At the DFT-HSE06 level, an Al vacancy near the interface of pseudomorphic Al0.5Ga0.5N on GaN(0001) (1.0 Å into the Al0.5Ga0.5N from interface 2, the N face, (000-1), of GaN against Al0.5Ga0.5N, at a site bonded to 4 N) (remark: one site in one model; this method missed its lab check) shows an isotropic N-14 hyperfine coupling of the atom with the most spin (charge state -2) of 34.8 MHz.

At the DFT-HSE06 level, N substituting for the Si of a Si dangling bond with three C back-bonds near the interface of SiO2 on 4H-SiC(11-20) (depth 0.8 Å in 4H-SiC, interface 2) (remark: one site in one model; this method missed its lab check) shows an isotropic N-14 hyperfine coupling of the atom with the most spin (charge state -1) of 57.3 MHz.